MACE-MPA-0 (machine-learned potential) run on indium chromium sulfide (InCrS3), v(S)^× defect (next to 1 Cr and 2 In) in a sheet, 20-atom cell, chemical potentials of the pure elements finished: formation enthalpy = 1.59 eV
HSE06 hybrid DFT run on tetragonal Ir4CuGa3 intermetallic [I4/mmm], Cu(Ga)^× defect (8-fold site), 32-atom cell, chemical potentials of the pure elements (remark: doubtful: it includes the strain energy of another functional's geometry) finished: formation enthalpy = 2.16 eV
DFT-LDA run on trigonal SbS [P-3m1], v(S)^× defect (site 3 of 3), 36-site supercell, μ_S at the S-rich limit (remark: doubtful: it includes the strain energy of another functional's geometry) finished: formation enthalpy = 1.69 eV
r2SCAN meta-GGA run on tetragonal La2Ir4GeAs3 [P-4m2], Ge(As)^× defect (5-fold site), 30-atom cell, chemical potentials of the pure elements finished: formation enthalpy = -0.08 eV